{"formula": "La2SnGe2", "sg": "P4/mbm", "xc": "DFT (r2SCAN)", "DOS near E_F (about ±0.4 eV) [states/eV per atom]": 0.431}